Calculated properties

PET-MAD-S 1.6 (machine-learned potential) gives In3Al2N4As [No. 44] ((001)-plane biaxial strain: +0.8%) an E_strained − E_unstrained of 0.903 meV/atom and a mean biaxial stress (tension positive) of 1.170 GPa.
EAM (force field) predicts that Ni5Cu2Au2 [No. 71] ((001)-plane biaxial strain: -2%) has an E_strained − E_unstrained of 6.721 meV/atom and a mean biaxial stress (tension positive) of -4.432 GPa.
PET-MAD-S 1.6 (machine-learned potential) predicts that Ag2SnSbSe4 [P2/m] (-3.6% biaxial strain in the (001) plane) has an E_strained − E_unstrained of 15.09 meV/atom and a mean biaxial stress (tension positive) of -2.981 GPa.
PET-OMat-S (machine-learned potential) gives TiSiO4 [No. 47] ((001)-plane biaxial strain: -1%) an E_strained − E_unstrained of 3.969 meV/atom and a mean biaxial stress (tension positive) of -6.857 GPa.
r²SCAN predicts that ordered Rb0.5K0.5CO [No. 63] (uniaxially strained by -3% along [010]) has an E_strained − E_unstrained of 5.352 meV/atom and an applied uniaxial stress (σ > 0 for tension) of -3.187 GPa.
GGA-PBEsol gives ordered CuGa0.5Al0.5O2 [No. 164] ((0001)-plane biaxial strain: +0.8%) an E_strained − E_unstrained of 0.526 meV/atom.
PET-MAD-S 1.6 (machine-learned potential) gives NaClF [No. 139] ((110)-plane biaxial strain: +0.8%) an E_strained − E_unstrained of 0.411 meV/atom and a mean biaxial stress (tension positive) of 0.470 GPa.
GGA-PBEsol predicts that InGa4N2As3 [No. 160] (uniaxially strained by +1.2% along [11-20]) has an E_strained − E_unstrained of 0.730 meV/atom and an applied uniaxial stress (σ > 0 for tension) of 0.974 GPa.